Crystal & Symmetry & Case & experimental value & Functional & Remark & Result \\
\hline
stannite-type SnZnAg2S4 & - & - & - & r2SCAN & - & atomic volume 22.9 Å^3/atom \\
CrV3Zr2 & R-3m, rhombohedral & Zr-site Ta, 1 in 8 & - & r2SCAN+SOC & - & energy of substitution -0.37 eV \\
AgAuZrHf(1 1 0) & P4mm, tetragonal & 4.9 Å film & - & r2SCAN+SOC & - & density of electronic states g(E) within roughly 0.2 eV on either side of the Fermi level 0.928 states/eV per atom \\
Mn3Al9Si & P63/mmc & Mo substituting for Mn, 1 in 6 & - & r2SCAN+rVV10 & - & energy of substitution 0.40 eV \\
CuPd & R-3m, rhombohedral & neutral Pd vacancy, 32-atom cell, Pd-rich & - & r2SCAN & - & energy of formation 1.58 eV \\
Al5NiFe4(1 1 0) & P4/mmm, tetragonal & 4.0 Å film & - & PBEsol & - & largest local magnetic moment (spin contribution) 2.158 μ_B \\
AgRb5O2Te & P4/mmm, tetragonal & neutral Ag vacancy, 36-atom cell & - & HSE06 & doubtful & calculated largest energy gap near the Fermi level 0.802 eV \\
CdHgZn3S5 & Pm & - & - & r2SCAN & - & hole effective mass mh* harmonically averaged over directions 0.454 mₑ; mixing enthalpy with respect to R3m Hg2Zn3S5 and R3m Cd2Zn3S5 -0.323 meV/atom \\
RuCaBa2O6(1 1 0) & Fm-3m, cubic & 11.7 Å film & - & PBEsol+DMFT & not the ground state & largest paramagnetic-state d-shell local moment at long times 2.185 μ_B; maximum short-time (τ = 0) d-shell moment 2.542 μ_B \\
rock salt SrO & - & - & band gap 6.0 eV (NaCl type, approximate) & DD-r2SCANH & - & calculated largest energy gap near the Fermi level 5.866 eV; calculated energy gap between occupied and unoccupied states 5.866 eV \\
Mn2PbBr6 & - & Br-site Te (next to 3 Mn) in a sheet, 1 in 18 & - & r2SCAN & - & valence band maximum below the vacuum level 5.82 eV \\
Sn3Ge6Si14P & P1, triclinic & middle pair & - & PET-OMat-S (machine-learned potential) & - & pairwise interaction energy ΔE_int (positive = repulsive) 0.508 eV \\